Calculated properties

β polymorph of Ga2O3 (C2/m) with 6.3×10²⁰ vanadium atoms per cm³ in place of 1.67% of its gallium atoms, neutral dopants periodically arranged on sites with 6-fold oxygen coordination, undoped lattice constants from r2SCAN, SOC omitted; TASK on r2SCAN geometries (remark: not checked against measurements); mean energy of the third-lowest minority-spin V d level in the conduction band (above the valence band edge): 7.20 eV; bottom of the third-lowest minority-spin V d level in the conduction band (above the valence band edge): 6.91 eV; top of the third-lowest minority-spin V d level in the conduction band (above the valence band edge): 7.54 eV; filling of the third-lowest minority-spin V d level in the conduction band: 0.0 %; share on V of the third-lowest minority-spin V d level in the conduction band: 36 %